[DFT-r2SCAN] Zr2AgSn [P4/mmm]: unscreened intraband plasma energy = 4.29 eV, minimum unscreened ħω_p over polarizations = 3.79 eV, lowest plasmon energy = 15.01 eV, absorptance averaged over the solar spectrum in the opaque limit = 45 %, luminous transmittance of a 10 nm thick film = 33 %, width of the hyperbolic frequency range = 0.00 eV
[DFT-r2SCAN] Hf4SiC2Sb [P-6m2]: unscreened intraband plasma energy = 4.90 eV, minimum unscreened ħω_p over polarizations = 3.51 eV, lowest plasmon energy = 19.73 eV, Q_LSP (−ε′/ε″) at 633 nm = 0.05, absorptance averaged over the solar spectrum in the opaque limit = 43 %, luminous transmittance of a 10 nm thick film = 28 %
[DFT-r2SCAN] Mg2IrAg [Fm-3m]: unscreened intraband plasma energy = 6.41 eV, lowest plasmon energy = 11.31 eV, Q_LSP (−ε′/ε″) at 633 nm = 0.88, absorptance averaged over the solar spectrum in the opaque limit = 28 %, luminous transmittance of a 10 nm thick film = 33 %, interband ε2 averaged over 800–2500 nm = 35
[DFT-r2SCAN] LaY2In [Imm2]: unscreened intraband plasma energy = 2.92 eV, minimum unscreened ħω_p over polarizations = 2.25 eV, lowest plasmon energy = 11.81 eV, Q_LSP (−ε′/ε″) at 633 nm = 0.10, absorptance averaged over the solar spectrum in the opaque limit = 41 %, luminous transmittance of a 10 nm thick film = 25 %
[DFT-r2SCAN] Zn2InGa5 [Immm]: unscreened intraband plasma energy = 7.21 eV, minimum unscreened ħω_p over polarizations = 6.60 eV, lowest plasmon energy = 13.00 eV, Q_LSP (−ε′/ε″) at 633 nm = 1.3, absorptance averaged over the solar spectrum in the opaque limit = 16 %, luminous transmittance of a 10 nm thick film = 8 %
[DFT-r2SCAN] HfZrBiP [P-6m2]: unscreened intraband plasma energy = 2.42 eV, minimum unscreened ħω_p over polarizations = 2.23 eV, lowest plasmon energy = 18.36 eV, absorptance averaged over the solar spectrum in the opaque limit = 48 %, luminous transmittance of a 10 nm thick film = 27 %, width of the hyperbolic frequency range = 0.00 eV
[DFT-r2SCAN] ZrNb7 [R-3m]: unscreened intraband plasma energy = 7.03 eV, minimum unscreened ħω_p over polarizations = 6.96 eV, lowest plasmon energy = 10.40 eV, Q_LSP (−ε′/ε″) at 633 nm = 0.29, absorptance averaged over the solar spectrum in the opaque limit = 30 %, luminous transmittance of a 10 nm thick film = 26 %
[DFT-r2SCAN] BaRuZn2In [P4/mmm]: unscreened intraband plasma energy = 3.72 eV, minimum unscreened ħω_p over polarizations = 3.53 eV, lowest plasmon energy = 11.49 eV, onset of interband transitions = 0.55 eV, absorptance averaged over the solar spectrum in the opaque limit = 60 %, luminous transmittance of a 10 nm thick film = 39 %